Formula, Symmetry, Theory, Remark, Formation energy [eV per atom], lab value
ordered W0.5Mo0.5S2, "Pm, #6", optB88-vdW, -, -0.9, -
ordered SnS0.5Se0.5, "P4/mmm, #123", DFT-r2SCAN, -, -0.4, -
intermetallic HfZrW2Mo2, "Imm2, #44", TPSS, doubtful: it includes the strain energy of another functional's geometry, -0.1, -
Ga3AlP2Sb2, "Pmm2, #25", SevenNet-0 (machine-learned potential), -, -0.3, -
bismuth scandium nitride (BiSc3N4), "C2/m, #12", DFT-PBEsol, -, -1.3, -
ordered Ge0.75Sn0.25, "P-4m2, #115", DFT-PBE, -, 0.0, -
zirconium titanium nitride (Zr3Ti4N7), "C2/m, #12", optB88-vdW, doubtful: it includes the strain energy of another functional's geometry, -1.9, -
vanadium platinum sulfide (VPtS4), "P-3m1, #164", DFT (LDA), doubtful: it includes the strain energy of another functional's geometry, -0.7, -
HfZr2GeS8, Pmm2, DFT-PBE, -, -1.1, -
HgZrO2Se, "P4/mmm, #123", MACE-MPA-0 (machine-learned potential), -, -1.7, -
copper cadmium zinc oxide (CuCd2ZnO4), "Pm, #6", SevenNet-0 (machine-learned potential), -, -0.9, -
InGa2PSb2, I-4m2, DFT-PBE, -, -0.2, -
Nb2C, Fd-3m, DFT-PBEsol, doubtful: it includes the strain energy of another functional's geometry, -0.5, Nb2C (phase not stated): formation enthalpy -190 kJ/mol (298 K)
magnesium aluminum antimonide (Mg14AlSb), "P-6m2, #187", DFT-r2SCAN, -, 0.0, -
ZrSi2N4, "R3m, #160", rev-vdW-DF2, doubtful: it includes the strain energy of another functional's geometry, -1.0, -
Zr2GeSiO8, "C2/m, #12", vdW-DF-C09, -, -2.9, -